Calculated properties

HSE06 predicts that B4N3As (P3m1) has a computed band gap of 0.00 eV. rev-vdW-DF2 predicts that MgLuScIn (F-43m) has a computed band gap of 0.00 eV. r2SCAN+rVV10 gives Mg9InSn2 (P4/mmm) a computed band gap of 0.00 eV. HSE06 predicts that LaCr2Si2C (P4/mmm) (ε_[001] = +1%, uniaxial) has a computed band gap of 0.00 eV. LDA predicts that Zr2MoAg (P4/mmm) has a computed band gap of 0.00 eV. HSE06 gives Rb4HICl2 (Cmmm) a computed band gap of 4.85 eV. HSE06 predicts that SrPb4Se5 (Immm) has a computed band gap of 1.39 eV. HSE06 predicts that RhPdCuAl (F-43m) (+3% isotropic strain within the (111) plane) has a computed band gap of 0.00 eV.